Calculated properties

Task: estimate the HSE06 result for near-interfacial V_O defect containing 2 added H atoms, a-Al₂O₃ on a-SiO₂ (2.6 angstroms inside the Al₂O₃ (amorphous) from interface 1) (remark: one site in one model; a nearby site is lower; a lower state of another sort isn't counted; a lower structure may be missing; the passivant doesn't stay bonded at the defect; an unsure charge correction; not checked against measurements).
Answer: binding energy (positive if bound) relative to 2 separate atoms of interstitial H 2.1 Å into the amorphous Al2O3 (Fermi level at the VBM of amorphous Al2O3) -0.05 eV